Calculated properties

Task: estimate the DFT-PBEsol result for a (100) film of BaCuSF (about 8 Å thick, with H for the outermost F).
Answer: thickness d from the bottommost to the topmost atom 6.568 Å and nearest-neighbour distance from a substitution site to the rest of the slab 2.514 Å

Task: estimate the optB88-vdW result for a (100)-oriented FePd₆Zn₅ surface (#12) (film 13.0 angstroms in thickness).
Answer: density of electronic states g(E) within roughly 0.2 eV on either side of the Fermi level 0.442 states/eV per atom, near-EF spin polarization -39.78 % and maximum local spin moment 3.170 μB

Task: estimate the PET-OMat-S+D3(BJ) (machine-learned potential) result for AsPSe₃ (#12).
Answer: E_form 0.0 eV atom⁻¹

Q: What does SevenNet-0 (machine-learned potential) give for a Fe substitutional on vanadium in V₃Te (#223) (substituted fraction x = 1/24)?
A: The energy of substitution is 0.2 eV.

Task: estimate the AM05 result for an In substitutional on Mg in Mg₂Pd₈Zn (#65) (substituted fraction x = 1/6) (remark: doubtful: it includes the strain energy of another functional's geometry).
Answer: energy of substitution 0.0 eV

Q: What does hybrid DFT (HSE06) give for a B substitutional on C in AlNbCN (#156) (substituted fraction x = 1/9)?
A: The density of electronic states g(E) within roughly 0.4 eV on either side of the Fermi level is 0.221 states/eV per atom.

Q: What does rev-vdW-DF2 give for LaMoN2 (P4/mmm)?
A: The density of electronic states g(E) within roughly 0.4 eV on either side of the Fermi level is 0.334 states/eV per atom.

Q: What does DFT (r2SCAN) give for a Cl substitutional on Se (next to 3 Zr) in SrZrSe₃ (#62) (substituted fraction x = 1/24)?
A: The theoretical maximum bandgap in the neighbourhood of the Fermi energy is 0.506 eV and the theoretical ε(lowest unoccupied) − ε(highest occupied) is 0.000 eV.

Q: What does DFT (r2SCAN) give for TaWSSe3 (Cm)?
A: The density of electronic states g(E) within roughly 0.4 eV on either side of the Fermi level is 0.321 states/eV per atom.

Q: What does r2SCAN+SOC give for the (001) surface of TaTi4C5 (I4/m) (6.5 Å film)?
A: The E_vac − EF is 4.0 eV.

Task: estimate the vdW-DF2 result for a neutral vanadium-site vacancy in V₂Ni₁₃ (#2) (30-atom supercell).
Answer: density of electronic states g(E) within roughly 0.4 eV on either side of the Fermi level 1.512 states/eV per atom, near-EF spin polarization -7.43 %, total spin magnetic moment of the cell 2.165 μB and maximum local spin moment 0.208 μB

Task: estimate the DFT-PBEsol result for FeCo₃Ni₄ (#160).
Answer: transverse sound velocity vt of the polycrystalline aggregate 3.222 km/s and Debye temperature from elastic constants 490.6 K